DFT results

polar orthorhombic (Pca21) HfO2 with Mg on 3.12% of the cation sites and compensating vacancies on 1.56% of the O sites, (111) film, -1% biaxial strain, one Hf31MgO63 SQS, lowest-barrier unconstrained switching path found, 32 f.u. by HSE06 on r2SCAN+rVV10 geometries (remark: not checked against measurements) => switching barrier 28.9 meV per formula unit
(2×2)-O/Ru(0001) (0.25 ML, hcp hollow), surface Ru atom (bonded to 9 Ru, and to Cl of the adsorbate; 1.2 Å below the adsorbate-free surface's top heavy atom) beside intact adsorbed SiH2Cl2, 0.99 nm⁻² coverage by r2SCAN on r2SCAN+rVV10 geometries (remark: at best metastable, as a reacted form is lower) => Bader charge of Ru (ground state) 0.06 e, Bader charge of Ru (with the core hole, counting its charge) -0.22 e
Al-substituted Pbca ZrO2 (antipolar orthorhombic), Al/(all cations) = 6.25%, compensating O vacancy site fraction = 1.56%, in-plane lattice fixed to the polar phase's (001) plane at -3% biaxial strain, most stable orientation of this phase, one Zr30Al2O63 special quasirandom structure by r2SCAN+rVV10 (remark: not checked against measurements) => calculated band gap (counting any defect levels) 4.07 eV
(0001) face of GaN with three quarters of its outermost gallium atoms bound to OH and the remainder to H2O, surface Ga atom (bonded to O and 3 N; 1.8 Å below the surface's top heavy atom; one of 12 alike) by r2SCAN+rVV10 (remark: the slab has an unscreened polarization field; the surface is metastable, as it has a lower form) => bond length Ga-O 1.85 Å, shortest bond length Ga-N 1.94 Å, longest bond length Ga-N 1.95 Å
4H-silicon carbide (space group P63mc), Mn_Si center, 4H structure, k site of the Si sublattice, defect charge -2, 5 unpaired spins, 1E20 defects/cm3, scattering by free electrons and holes omitted, mean over crystal directions by r2SCAN + T-matrix and Boltzmann transport (remark: this method missed its lab check on dopants that give free carriers; leaves out scattering by the defect's spin or reorientation) => lattice thermal conductivity at 300 K (with only the defect's mass change) 288 W/(m K)
AlHF2_ads on rhodium (111) by detailed balance with unit sticking on RPBE//rev-vdW-DF2 (remark: the same calculation in rev-vdW-DF2 missed its lab check on binding energies; a bond is so stretched that an adsorbate may be little more than its pieces) => log10 of the desorption rate constant in s⁻¹ (200 °C) -1.4, log10 of the desorption rate constant in s⁻¹ (300 °C) 1.6, log10 of the desorption rate constant in s⁻¹ (400 °C) 3.7
Na5Sn2 (space group R-3m), structure optimized with r2SCAN by r2SCAN + spin-orbit coupling + Boltzmann transport with a constant relaxation time (remark: the same calculation in r2SCAN missed its lab check on Hall coefficients for a constant mean free path; a component's sign depends on the scattering that is assumed) => ordinary weak-field Hall coefficient at 295 K (negative if electron-like) (field along a) 14.6 ×10⁻¹⁰ m³/C, ordinary weak-field Hall coefficient at 295 K (negative if electron-like) (field along c) 2.08 ×10⁻¹⁰ m³/C, ordinary weak-field Hall coefficient at 295 K (negative if electron-like) (averaged over directions) 10.4 ×10⁻¹⁰ m³/C
quartz (silica) (space group P3221), V_O center, μ_tot(q = +2) = 0 μB, μ_tot(q = +1) = 1 μB by HISS (remark: one charge is never the lowest (negative U); such values missed their lab check) => relaxation energy (charge +2, from the geometry of charge +1) 2.41 eV, relaxation energy (charge +1, from the geometry of charge +2) 3.07 eV
wurtzite-structure Al0.67Sc0.33N with 12.5% of its cation sites occupied by B, unstressed single-domain crystal, disorder represented by a single Al26Sc16B6N48 quasirandom cell by r²SCAN (remark: not checked against measurements) => piezoelectric constant e33 2.22 C/m², piezoelectric constant e31 -0.72 C/m², piezoelectric constant e15 -0.24 C/m², piezoelectric constant e31,f of a clamped film -2.17 C/m²
unmodified TiN (100) surface, ordered monolayer of the alkyne C14H26 (R-C≡CH → RCC* + ½ H2, R = dodecyl), 4.48 molecules/nm², 2 per cell by r2SCAN+rVV10 on rev-vdW-DF2 geometries (remark: not checked against measurements) => reaction energy per molecule (from the uncoated surface and the gas, negative if favourable) -1.45 eV, work function of the uncoated surface 2.78 eV
amorphous InGaZnO4, In atom (with a share of the trapped electrons; neighbours O at 2.12, 2.16, 2.29 and 2.34 Å; nearest metal In at 2.75 Å; 3.36 Å from the defect) at interstitial H (charge -1; as a hydroxyl; nearest metals Zn at 2.4 Å, Ga at 2.4 Å, Zn at 2.5 Å, In at 2.7 Å and In at 2.8 Å) by r²SCAN (remark: such values missed their lab check, which had only other elements; a learned potential made the glass; metals trap two of the electrons, and in HSE06 such forms are almost never as stable as charge +1) => quadrupole coupling C_Q of ¹¹⁵In -268 MHz, field-gradient asymmetry η 0.50
niobium (space group Im-3m), Mo_Nb center by r²SCAN => relaxation volume (216-site supercell) -2.9 Å³, distance from the defect atom to the nearest Nb atom 2.81 Å, Bader charge of the Mo defect atom -0.75 e
zincite (zinc oxide), Zn_i center, charge +2, atom: O with 5 Zn at 2.03 to 2.14 Å, 2.0 Å from the defect by HSE06 ΔSCF on r2SCAN geometries (remark: such values missed their lab check) => core-level O 1s binding-energy shift (relative to the perfect crystal) 1.19 eV
hydroxylated monoclinic HfO2(-111) surface (2.3 terminal OH/nm², 2.3 bridging OH/nm²), P atom (bonded to 3 O and C) of intact adsorbed BuPO3H2, 0.76 nm⁻² coverage by HSE06 ΔSCF on r2SCAN+rVV10 geometries (remark: not checked against measurements; at best metastable, as a reacted form is lower) => core-level P 2p3/2 binding-energy shift (relative to P bonded to 3 O and C in gaseous BuPO3H2) -0.72 eV
gaseous Ni(MeCp)F, name: fluoro(methylcyclopentadienyl)nickel by PBE0-D3(BJ)//ωB97X-D3(BJ) (remark: the singlet is spin-contaminated, so the true gap is probably about twice this) => electronic energy of the singlet relative to the triplet 0.48 eV
thermal ALD of CoSi2 on Si-terminated CoSi2(111) using CoCl2 and then SiH3N(CH3)2, doses: 10 Pa for 2 s then 100 Pa for 10 s, with 5 s purges by a mean-field microkinetic model on rev-vdW-DF2 (worse than guessing on published processes) (remark: this model missed its lab check; growth from the precursor alone may be false; some by-products' volatility is assumed; saturation is unsure, as dense layers rebuild the surface; self-limited growth; the amount may depend on the film's assumed reach; growth may be false, as a reactant would probably just condense) => net Co growth per cycle (200 °C) 15 atoms/nm², net Si growth per cycle (200 °C) 30 atoms/nm²